Simulation summary

At the r2SCAN+rVV10 level, the etch step (*Si)2(*SiH)Si(OH) + H2O(g) → (*Si)2Si(OH)2 + *SiH2 (H2O breaking the Si-Si dimer bond) on half-OH, half-H terminated Si(100)-(2×1) surface (one of each per dimer, every OH on the same side of the row) (1.18 nm² cell) (remark: not checked against measurements) shows an adsorption energy before reaction (negative if bound) of -0.66 eV and a reaction energy (from the separated reactants to the product) of -1.04 eV.
At the ωB97M-V//r2SCAN+rVV10 level, the reaction O-H* + SiHMe(OEt)2 → O-SiHMe(OEt)* + EtOH (first ligand exchange) on OH-covered a-SiO2 with 4.1 OH nm⁻² (1.45 nm² cell) (remark: not checked against measurements; one patch of a glass that a learned potential made) shows an adsorption energy before reaction (negative if bound) of -1.30 eV, a reaction energy (from the separated reactants to the separated products) of -0.73 eV, a reaction energy (from the separated reactants to the separated products, at the best site found) of -0.89 eV, a reaction energy (from the separated reactants to the adsorbed products, before desorption) of -1.28 eV and a desorption energy of the gaseous product of 0.55 eV.